Computed values

Diffusion of interstitial nickel in Hf (space group No. 194) was studied in PBEsol on r²SCAN geometries (remark: not checked against measurements; a lower path may be missing), where its solution energy at the highest saddle (against bulk Ni) equals 1.57 eV.
Within RPBE on r²SCAN geometries, diffusion of interstitial lithium in Ta (space group No. 136) (remark: not checked against measurements) is found to have a solution energy at the highest saddle (against bulk Li) of 3.72 eV.